First-principles data

formula & symmetry & method & remark & magnetic moment [Bohr magnetons per atom] \\
\hline
O₄Zn₂Zr & P4₃22 & HSE06 & - & 0.00 \\
copper indium phosphorus selenide & R-3 & r2SCAN+rVV10 & - & 0.00 \\
CaO₄Sr & C2 & r2SCAN & - & 0.00 \\
Dy₂InRh₃ & P-3m1 & r2SCAN & 4f moments left out & 0.00 \\